Computed values

DFT-LDA gives ordered PtGe0.5Si0.5 (Pmc21) (+1.5% uniaxial deformation along [010], cell otherwise fixed) a calculated band gap Eg of 0.0 eV. DFT (PBEsol) gives TiMo2NbO8 (Immm) a calculated band gap Eg of 0.0 eV.